Task: estimate the r²SCAN result for tetragonal Cr2ZnGe (I4/mcm, no. 140).
Answer: crystal density 6.81 g/cc, energy relative to the most stable decomposition products 62 meV/atom, cohesive energy E_c 3.07 eV atom⁻¹ and density of states at the Fermi energy 0.48 per eV per atom

Q: What does r²SCAN give for InTiN2 (P3)?
A: The crystal density is 6.33 g/cc, the energy relative to the most stable decomposition products is 133 meV/atom, the cohesive energy E_c is 5.07 eV atom⁻¹ and the density of states at the Fermi energy is 0.21 per eV per atom.

Task: estimate the r2SCAN+rVV10 result for orthorhombic TlPb2BiO4 (Pmn21, no. 31).
Answer: crystal density 9.51 g/cc, energy relative to the most stable decomposition products 10 meV/atom and cohesive energy E_c 3.99 eV atom⁻¹

Task: estimate the r2SCAN+U result for cubic Ba2NbMoO6 (Fm-3m, no. 225).
Answer: crystal density 6.67 g/cc and energy relative to the most stable decomposition products -66 meV/atom

Q: What does r²SCAN give for monoclinic Ni7B (C2/m, no. 12)?
A: The crystal density is 8.88 g/cc, the energy relative to the most stable decomposition products is 35 meV/atom, the cohesive energy E_c is 4.93 eV atom⁻¹ and the density of states at the Fermi energy is 0.92 per eV per atom.

Q: What does r²SCAN give for orthorhombic Sc4Si3 (Pnma, no. 62)?
A: The crystal density is 3.28 g/cc, the energy relative to the most stable decomposition products is 88 meV/atom, the cohesive energy E_c is 5.05 eV atom⁻¹ and the density of states at the Fermi energy is 0.54 per eV per atom.

Task: estimate the r²SCAN result for orthorhombic ScAlSiO5 (Pna21, no. 33).
Answer: crystal density 2.95 g/cc and cohesive energy E_c 6.64 eV atom⁻¹

Task: estimate the r²SCAN result for thortveitite (scandium disilicate) (C2/m, no. 12).
Answer: crystal density 3.39 g/cc, energy relative to the most stable decomposition products -31 meV/atom and cohesive energy E_c 6.83 eV atom⁻¹
In experiments on it, the density is 3.3 g/cm³ (thortveitite).

Task: estimate the r2SCAN+rVV10 result for zinc-blende magnesium selenide.
Answer: crystal density 3.29 g/cc, energy relative to the most stable decomposition products 24 meV/atom and cohesive energy E_c 3.71 eV atom⁻¹
In the lab, MgSe (phase not stated) shows a cohesive energy of 662 kJ/mol, or 3.43 eV per atom (heats of formation). In the lab, MgSe (rock salt, Fm-3m) shows a density of 4.2 g/cm³.

Task: estimate the r2SCAN+rVV10 result for hexagonal Rh3SbTe5 (P63/mmc, no. 194).
Answer: crystal density 7.35 g/cc, energy relative to the most stable decomposition products 309 meV/atom, cohesive energy E_c 3.84 eV atom⁻¹ and density of states at the Fermi energy 0.32 per eV per atom

Q: What does r2SCAN+rVV10 give for monoclinic YSbSe4 (P21/m, no. 11)?
A: The crystal density is 5.56 g/cc, the energy relative to the most stable decomposition products is 26 meV/atom and the cohesive energy E_c is 4.01 eV atom⁻¹.

Q: What does r2SCAN+rVV10 give for VPdCuP2 (Pnma)?
A: The crystal density is 6.82 g/cc, the energy relative to the most stable decomposition products is 171 meV/atom, the cohesive energy E_c is 4.52 eV atom⁻¹ and the density of states at the Fermi energy is 0.27 per eV per atom.

Q: What does r²SCAN give for Ti3VMn2C (Fd-3m)?
A: The crystal density is 5.52 g/cc, the energy relative to the most stable decomposition products is 20 meV/atom, the cohesive energy E_c is 5.09 eV atom⁻¹ and the density of states at the Fermi energy is 0.70 per eV per atom.

Q: What does r²SCAN give for Ta4Si (P-1)?
A: The crystal density is 14.54 g/cc, the energy relative to the most stable decomposition products is 62 meV/atom, the cohesive energy E_c is 7.62 eV atom⁻¹ and the density of states at the Fermi energy is 0.61 per eV per atom.

Q: What does r²SCAN give for TiNbMn4Sb2 (P4/mmm)?
A: The crystal density is 7.38 g/cc, the energy relative to the most stable decomposition products is 115 meV/atom, the cohesive energy E_c is 3.78 eV atom⁻¹ and the density of states at the Fermi energy is 0.67 per eV per atom.

Q: What does r2SCAN+rVV10 give for orthorhombic MnRu2Se5 (Pca21, no. 29)?
A: The crystal density is 7.25 g/cc, the energy relative to the most stable decomposition products is 83 meV/atom and the cohesive energy E_c is 4.36 eV atom⁻¹.

Task: estimate the r²SCAN result for Ca2MoCu (Immm).
Answer: crystal density 3.69 g/cc, energy relative to the most stable decomposition products 63 meV/atom, cohesive energy E_c 3.42 eV atom⁻¹ and density of states at the Fermi energy 0.65 per eV per atom

Q: What does r²SCAN give for tetragonal Tb13Cr3Ge2Te12 (P4mm, no. 99)?
A: The crystal density is 7.94 g/cc, the energy relative to the most stable decomposition products is 140 meV/atom and the density of states at the Fermi energy is 0.46 per eV per atom.

Q: What does r²SCAN give for tetragonal Ag2CrSi (P4mm, no. 99) (spin polarization neglected)?
A: The crystal density is 8.49 g/cc, the cohesive energy E_c is 3.49 eV atom⁻¹ and the density of states at the Fermi energy is 0.299 per eV per atom.

Q: What does r2SCAN+rVV10 give for triclinic Ta2NO7 (P-1, no. 2)?
A: The crystal density is 6.60 g/cc, the energy relative to the most stable decomposition products is 42 meV/atom and the cohesive energy E_c is 6.36 eV atom⁻¹.

Q: What does r²SCAN give for Zn4Te3Se (P-43m)?
A: The crystal density is 5.55 g/cc, the energy relative to the most stable decomposition products is 18 meV/atom and the cohesive energy E_c is 2.52 eV atom⁻¹.

Task: estimate the r²SCAN result for trigonal Al2Si (P-3m1, no. 164).
Answer: crystal density 3.00 g/cc, energy relative to the most stable decomposition products 211 meV/atom, cohesive energy E_c 3.74 eV atom⁻¹ and density of states at the Fermi energy 0.37 per eV per atom

Task: estimate the r²SCAN result for trigonal MoC2 (P321, no. 150).
Answer: crystal density 7.48 g/cc, energy relative to the most stable decomposition products 222 meV/atom, cohesive energy E_c 6.84 eV atom⁻¹ and density of states at the Fermi energy 0.23 per eV per atom

Task: estimate the r2SCAN+rVV10 result for triclinic C5H4 (P1, no. 1).
Answer: crystal density 1.45 g/cc and cohesive energy E_c 5.41 eV atom⁻¹